Simulation summary

1. SrO2 in I4/mmm, temperature: 300: PET-MAD, anharmonic (SCPH), static frequency at 300 K, on a structure that the potential relaxed and DFT didn't static frequency of the lowest Γ-point optical phonon at 300 K from SCPH with a machine-learned potential 136 cm⁻¹